Compound; Space group; System; Method; Calculated direct band gap [eV]
(001) In2HfCl2Br4 surface; C2/m, no. 12; 17.9 Å thick layer; HISS+SOC; 4.146